DFT results

W2CrSe4Te2 [P3m1], neutral Se vacancy (site 3 of 4), 36-atom cell | r²SCAN+rVV10 (remark: doubtful: the moment doesn't fit the electron count, so bands are partly filled on this k-mesh) | total magnetization of the cell: 10.38 μ_B | maximum local spin moment: 3.020 μ_B
Cu6Pt2Mn(001) surface [C2/m], 11.1 Å thick layer | r2SCAN (remark: not the ground state) | average nearest-neighbor distance ⟨d_NN⟩: 2.529 Å | geometric slab thickness excluding atomic radii: 9.296 Å | minimum nearest-neighbour distance: 2.483 Å
Zn11Ca [I41/amd] | PET-OMat-S (machine-learned potential) | ΔE_f: -0.2 eV per atom
2H delafossite CuYO2, Re dopant on an Y site (Re_{Y}), sublattice concentration 1/8 | HSE12 | calculated E_LUMO − E_HOMO: 1.692 eV | total magnetization of the cell: 2 μ_B | maximum local spin moment: 1.904 μ_B